Within rev-vdW-DF2, CH3CHCHC* → CH3CCHC* + H* on Al/Ir-terminated IrAl(110) (remark: not checked against measurements) is found to have a reaction energy at infinite separation of the adsorbed species of 0.11 eV.
Within r²SCAN-D4//PBE0-D3(BJ), the gas-phase reaction HfF4 + H2S → HfF3(SH) + HF (remark: not checked against measurements) is found to have a heat of reaction at 298 K (ΔH, negative if exothermic) of 91.1 kJ mol⁻¹.
Within RPBE-D3//r²SCAN+rVV10, HNEtMe adsorbed on Si(100)-(2×1), with one OH and one H on each dimer, and every OH on the same side of the row (0.85 intact molecules per nm²) (remark: not checked against measurements) is found to have an electronic adsorption energy ΔE_ads, exothermic negative of -0.85 eV.
the O-site F dopant in low-density a-InGaZnO4 (5.24 g/cc) (Fermi energy at the conduction band edge, ½F2 and ½O2 reference states, O site formerly bound to Ga (1.82 Å), Zn (1.90 Å), In (2.11 Å)) was studied in DFT-r2SCAN (remark: a learned potential made the glass; not checked against measurements; one site in one model; in a larger cell the conduction band may take its electrons), where its E_f (q = -1) equals -0.06 eV.